- Ru(CH3)Cl3* + H* → RuCl3* + CH4* on Ru(0001): rev-vdW-DF2 (remark: this method missed its lab check; the saddle is only one stage's, and another may be higher; DFT didn't follow the whole path) reaction barrier referenced to the separately adsorbed reactants 0.66 eV
- P substituting for Ir at the metastable form of the coincidence interface of IrAl(110) with O-terminated α-quartz SiO2(0001), 1 solute per 1.27 nm², 10:6 surface unit cell match, twist angle 0°, SiO2 strain 1.4% and -0.6%: r²SCAN (remark: this method missed its lab check; an idealized interface, with no sites tried inside the SiO2; the partner has distorted; the clean interface may be only metastable; the host has moments that may be an artifact; the conductor would break within itself first; the fracture surfaces are metastable; the bare oxygen-rich face may have a lower form) Rice-Wang change in work of separation per solute atom, solute on the IrAl fracture surface (negative if embrittling) 0.33 eV, W_sep(segregated) − W_sep(clean) per unit area, solute on the IrAl fracture surface 0.04 J/m^2
- zincblende InAs, indium-site zirconium, q = +1: HSE06 direction-independent on-site spring constant k of zirconium 11.8 eV/Å²
- RuAl (space group Pm-3m), Ti on Al's site: RPBE + defect scattering theory (remark: not checked against measurements) Δρ0/c in the dilute limit 3.02 μΩ cm per at.%
- gaseous InH(NH2), name: amidohydridoindium: PBE0-D3(BJ)//ωB97X-D3(BJ) (remark: not checked against measurements; a structure keeps a stray imaginary mode) AIE 6.63 eV, adiabatic electron affinity EA_ad 1.45 eV, anion VDE 1.72 eV
- W (110), bare, reaction HfCl4 → HfCl3* + Cl* at a full inhibitor layer of 2,2,6,6-tetramethyl-3,5-heptanedione (enol) (bound by Hthd → C11H19O2* + ½ H2; 1.3 per nm²), A = 1.48 nm², P = 10 Pa: transition-state theory on optB88-vdW//r2SCAN+rVV10 (remark: not checked against measurements; from a constrained structure, not a true saddle; the top may be a constrained point on the way into the layer; with estimated vibrations) common logarithm of the net per-site reaction rate in s⁻¹ at 150 °C, competition from other reactions ignored -3.9, common logarithm of the net per-site reaction rate in s⁻¹ at 250 °C, competition from other reactions ignored -4.3, common logarithm of the net per-site reaction rate in s⁻¹ at 350 °C, competition from other reactions ignored -5.8
- non-crystalline In–Ga–Zn oxide with [In]:[Ga]:[Zn] = 1:3:2, O atom (bonded to 1 In and 2 Ga; 3.21 Å from the defect) at an O vacancy (charge 0; the missing O was bonded to 1 In and 2 Ga; nearest metals Ga at 1.5 Å, Ga at 1.6 Å, In at 2.7 Å, Zn at 3.3 Å and In at 3.5 Å): LAK on r2SCAN geometries (remark: such values missed their lab check; a learned potential made the glass) C_Q(¹⁷O) 5.53 MHz
- clean Cu(111) compared with amorphous HfO2 with an OH density of 6.7 nm⁻², initial uptake of dichlorobis(cyclopentadienyl)hafnium after the inhibitor bis(dimethylamino)dimethylsilane (100 Pa; a full layer wherever it stays), gas-phase precursor at a pressure of 10 Pa: transition-state theory on rev-vdW-DF2//r2SCAN+rVV10 (no better than guessing on published processes) (remark: this method missed its lab check on sticking probabilities; first steps on ideal surfaces, not a film's selectivity; one patch of a glass that a learned potential made; the limits are for a further step that takes 1 s or no time; this approach missed its lab check on selectivity; uptake on Cu(111) may be too high; uptake on HfO2 is rough) lower limit of log10 of the uptake-rate ratio Cu(111)/HfO2 at 150 °C 9.1, lower limit of log10 of the uptake-rate ratio Cu(111)/HfO2 at 250 °C 5.4, lower limit of log10 of the uptake-rate ratio Cu(111)/HfO2 at 350 °C 4.1, maximum log10 ratio of uptake rates, Cu(111) over HfO2, at 150 °C (upper bound) 16.0, maximum log10 ratio of uptake rates, Cu(111) over HfO2, at 250 °C (upper bound) 12.5, maximum log10 ratio of uptake rates, Cu(111) over HfO2, at 350 °C (upper bound) 10.1
- pristine (-111) facet of m-ZrO2, Ru atom (bonded to 10 C) of intact adsorbed Ru(EtCp)2, coverage = 0.75/nm2: r2SCAN ΔSCF on r2SCAN+rVV10 geometries (remark: its lab check passed, but had no case like this; its calibration, in a metal, may not carry over; less sure for a transition metal in a compound) Ru 3d5/2 core ionization energy (relative to the vacuum level of the surface with no adsorbate, calibrated using one experimental peak) 285.59 eV
- P21/c monoclinic phase of ZrO2 with Ge dopants occupying 6.25% of cation sites, -2% biaxial strain relative to the polar phase's (111) plane, lowest-energy orientation for this phase, one Zr30Ge2O64 SQS cell: HSE06 on r2SCAN+rVV10 geometries (remark: not checked against measurements; the monoclinic phase is strongly distorted) computed electronic band gap (counting any defect levels) 5.62 eV
- F + Ta system (two neutral atoms in free space), lowest potential curve found, separated-atom asymptote set to zero: scalar-relativistic Hartree-Fock (remark: not checked against measurements) interatomic potential energy U(r) at r = 0.5 Å 954.0 eV, interatomic potential energy U(r) at r = 0.6 Å 519.6 eV, interatomic potential energy U(r) at r = 0.7 Å 289.1 eV
- SiO2 layer on the (110) surface of silicon, Si atom (bonded to 3 O at 1.61 to 1.64 Å and 1 Si at 2.38 Å; 1.1 Å from the defect's centre; 4.1 Å into the amorphous SiO2 from the interface) at an O vacancy (charge 0; 4.7 Å into the amorphous SiO2 from the interface) in a stack: HSE06 ΔSCF (remark: atoms' shifts narrowly missed their lab check; one small model of the interface; the frozen core made Si's shifts 12% too large in test molecules) Si 2p core-level shift relative to the same atom in the defect-free structure -0.66 eV
- zinc-blende GeSi (space group F-43m), Co on Ge's site: r²SCAN (remark: this charge state isn't settled) distance between Co and its nearest neighbor Si in the -1 charge state 2.17 Å, off-center distance of the Co dopant, charge state -1 0.24 Å
- Be-doped wurtzite Zn0.67Mg0.33O with Be on 16.7% of cation sites, σ = 0, single SQS configuration, Zn24Mg16Be8O48: r2SCAN+rVV10 cell volume normalised by the number of cation sites 21.50 Å³, lattice parameter ratio c/a 1.590, mean u parameter 0.3838
- second intermediate in the aqueous cleavage of the Si-F bond of Si(OSiH3)3-F (a cluster model of fluorinated SiO2) by water (helped by F⁻), 3 further explicit waters, etchant at 1 mol/L, associative path; at this point: adduct: B3LYP-D4/C-PCM r(Si–F_leaving) 1.740 Å
- gaseous AlCl(NMe3), name: chloro(trimethylamine)aluminium: PBE0-D3(BJ)//ωB97X-D3(BJ) (remark: not checked against measurements) vertical IP 7.24 eV, AIE 6.75 eV